formula & symmetry & system & theory & result \\
\hline
Ta$_{3}$WMn$_{2}$ & - & (101)-cut slab, about 12 Å thick ({310} on the underlying cubic axes), with Fe for the outermost Mn & HISS & D(E) averaged from about 0.2 eV below to about 0.2 eV above E$_{F}$ 0.358 states/eV per atom; spin polarization near the Fermi level 9.35 %; largest local spin magnetic moment μ$_{spin}$ 2.908 Bohr magnetons \\
Pd$_{3}$AuCu & C2/c, #15 & - & DFT-PBEsol & D(E) averaged from about 0.2 eV below to about 0.2 eV above E$_{F}$ 1.110 states/eV per atom \\
(110) PtAl$_{3}$ surface & Pnma, #62 & 7.6 Å film & HSE12s & D(E) averaged from about 0.2 eV below to about 0.2 eV above E$_{F}$ 0.304 states/eV per atom \\
Nb2W & I4/mmm & (001) surface, 14.6 Å film & SG4 & D(E) averaged from about 0.2 eV below to about 0.2 eV above E$_{F}$ 1.095 states/eV per atom \\